First-principles data

| formula | space group | theory | result | lab value |
|---|---|---|---|---|
| tetragonal IrPdZnGa | P4mm | r²SCAN | interband part of Im ε(ω) at a photon energy of 3 eV 11; interband part of Im ε(ω) at a photon energy of 5 eV 6.9 | - |
| cubic Fe7InN2 | Fm-3m | r²SCAN | m(In) -0.11 μ_B; m(N) 0.06 μ_B | - |
| Cu2Sc2Ge4O13 | P21/m | r²SCAN+U | distance to the convex hull 8 meV atom⁻¹; calculated density 4.52 g/cm^3 | - |
| monoclinic SrMg6Zn3 | P2_1/m | r²SCAN | D(E_F) 0.39 per eV per atom | - |
| hexagonal YAlCO | P6_3mc | r²SCAN | shear modulus μ 108 GPa; elastic modulus 265 GPa; Poisson ratio (ν) 0.23; calculated density 4.46 g/cm^3; bulk modulus B 163 GPa; Ranganathan–Ostoja-Starzewski anisotropy index 0.04 | - |
| tetragonal Ca5In4Al | P4/mmm | r²SCAN | nearest-neighbour bond length d(Ca–Al) 3.25 Å; nearest-neighbour bond length d(Ca–In) 3.30 Å | - |
| Ba5Bi2P | C2/c | r²SCAN+rVV10 | normalized volume derivative of the magnetic moment, (V/M)(dM/dV) -0.10; bulk modulus B 25.0 GPa | - |
| cubic Ti3AlC4 | Pm-3m | r²SCAN | σ_abs/V for a small spherical nanoparticle in water at λ = 400–700 nm 16 μm²/μm³; σ_abs/V for a small spherical nanoparticle in water at λ = 700–1350 nm 7.4 μm²/μm³ | - |
| Ca2RuH6 | Fm-3m | r²SCAN | ⟨V_Bader⟩(Ca) 13.0 Å³; ⟨V_Bader⟩(Ru) 17.1 Å³; ⟨V_Bader⟩(H) 8.3 Å³ | - |
| MgNiCuZn | F-43m | r²SCAN | λ at the reflectance dip 420 nm; dip reflectance 47 % | - |
| monoclinic NiCrTe4 | P2/m | r²SCAN+rVV10 | absolute value of the spin moment μ_S at the Cr site (SOC included) 2.99 μ_B | - |
| NiPd2O2(SeO4) | C2/c | r²SCAN+U | n(O 2p) per atom summed over filled states 4.8; oxygen 2p band centre (filled states only, valence band top at zero) -4.01 eV | - |
| Sc3As2Te | P63/mmc | r²SCAN | bulk modulus 84 GPa | - |
| hexagonal Zr3Pt2In3 | P-62m | r²SCAN | ⟨V_Bader⟩(Zr) 14.7 Å³; ⟨V_Bader⟩(Pt) 24.8 Å³; ⟨V_Bader⟩(In) 23.6 Å³ | - |
| monoclinic Fe3PdP8 | P2/m | r²SCAN | N_3d(E_F) of Fe in states/(eV·Fe atom) 0.20; N_4d(E_F) of Pd in states/(eV·Pd atom) 0.075; N_3p(E_F) of P in states/(eV·P atom) 0.079 | - |
| Bi6WO12 | R-3 | r²SCAN + spin-orbit coupling | spin splitting of the valence band 0.00 meV; spin-splitting coefficient α_VB 0.00 eV Å; spin splitting of the conduction band 0.00 meV; spin-splitting coefficient α for conduction electrons 0.00 eV Å | - |
| orthorhombic YAuSi2 | Cmcm | r²SCAN | (ρλ)_max (worst transport axis) 21.0 ×10⁻¹⁶ Ω m² | - |
| hexagonal BaIn2Sb2 | P6_3/mmc | r²SCAN+rVV10 | R(450 nm) 54 %; R(550 nm) 47 %; R(633 nm) 45 %; R(650 nm) 45 % | - |
| tetragonal Sr2AuZn4Si3 | P-4m2 | r²SCAN | unscreened Drude plasma energy 4.51 eV; minimum Drude plasma frequency over polarization directions 2.65 eV; lowest plasmon excitation energy 13.18 eV; solar absorptance α_s (opaque) 46 %; T_lum (film thickness 10 nm) 24 %; hyperbolic bandwidth 0.10 eV | - |
| tetragonal PtAg2Zn5 | I4/mmm | r²SCAN | nearest-neighbour bond length d(Pt–Zn) 2.66 Å; minimum Zn–Zn interatomic distance 2.66 Å; nearest-neighbour bond length d(Ag–Zn) 2.77 Å | - |
| La4CoZn | P-1 | r²SCAN | atomic volume 29.1 A^3/atom | - |
| monoclinic CoPtGe2 | P2_1/m | r²SCAN | N_3d(E_F) of Co in states/(eV·Co atom) 0.34; N_5d(E_F) of Pt in states/(eV·Pt atom) 0.086; N_4s(E_F) of Ge in states/(eV·Ge atom) 0.022; N_4p(E_F) of Ge in states/(eV·Ge atom) 0.12 | - |
| Rb4Zr6BCl18 | C2/m | r²SCAN+rVV10 | size of the B NMR quadrupolar coupling C_Q 0.035 MHz; frequency of the uppermost B NQR line 0.019 MHz | - |
| orthorhombic Pd3Cu2Ag3 | Immm | r²SCAN | zz component of the Cu electric-field-gradient tensor in its principal axis system -0.74 ×10²¹ V/m²; EFG asymmetry (Cu) 0.05; size of the Cu NMR quadrupolar coupling C_Q 3.93 MHz; frequency of the uppermost Cu NQR line 1.97 MHz | - |
| CaLa2Zn2 | Cmcm | r²SCAN | R(450 nm) 62 %; R(550 nm) 64 %; R(633 nm) 64 %; R(650 nm) 64 % | - |
| cubic BaSrPt4 | F-43m | r²SCAN | atomic volume 20.6 A^3/atom | - |
| tetragonal La2Rh4Ge3Bi | P-4m2 | r²SCAN | size of the Bi NMR quadrupolar coupling C_Q 451 MHz; frequency of the uppermost Bi NQR line 75.2 MHz | - |
| cubic MgSe (magnesium selenide) | Pm-3n | r²SCAN+rVV10 | ΔH_f -1.33 eV atom⁻¹ | MgSe (rocksalt, Fm-3m): formation enthalpy = -272.3 kJ/mol (298 K) |
| trigonal InCrVCl6 | P312 | r²SCAN+U+rVV10 | vanadium 3d band centre (filled states only, valence band top at zero) -1.14 eV; n(Cl 3p) per atom summed over filled states 5.5; chlorine 3p band centre (filled states only, valence band top at zero) -3.98 eV | - |
| tetragonal ScIr3 | I4/mmm | r²SCAN | interband part of Im ε(ω) at a photon energy of 3 eV 18; interband part of Im ε(ω) at a photon energy of 5 eV 11 | - |
| rhombohedral Rb2PaW3O12 | R-3m | r²SCAN | Fermi-level DOS including spin-orbit effects 0.34 per eV per atom | - |
| Ba2ScInO6 | Fm-3m | r²SCAN | Drude plasma frequency 2.47 eV; √⟨v_F²⟩ 2.41 ×10⁵ m/s; product of resistivity and mean free path 20.6 ×10⁻¹⁶ Ω m²; current spin polarisation P -100 % | - |